Calculated properties

Q: What does r²SCAN+rVV10 give for BaHfB2O6 (R-3c)?
A: The net moment is 0.00 μB per atom.

Q: What does r²SCAN+rVV10 give for the (001) surface of PbSeO4 (P21/c)?
A: The surface energy is 0.43 J/m².

Task: estimate the r²SCAN+rVV10 result for the potassium tin phosphide K2SnP2 (Ibam).
Answer: energy of formation -0.47 eV per atom

Q: What does GW (G0W0 from r²SCAN) give for the sodium dysprosium oxide NaDyO2 (C2/c) (remark: 4f levels left out)?
A: The calculated band gap is 6.66 eV.

Task: estimate the r²SCAN+rVV10 result for the (0001) surface plane of K-Ag compound KAg (R-3m).
Answer: surface energy 0.11 J/m²

Task: estimate the HSE result for Zn3K2SiAs4 (C222).
Answer: calculated least direct gap 1.02 eV and calculated band gap with spin-orbit coupling 0.93 eV

Task: estimate the r²SCAN result for delta-Ni3Nb.
Answer: density 9.28 g/cm³, cohesive energy 5.38 eV/atom and states at Fermi level 0.631 per eV per atom

Q: What does r²SCAN give for the niobium manganese germanide Nb9Mn2Ge8 (Pnma)?
A: The bulk modulus is 159 GPa.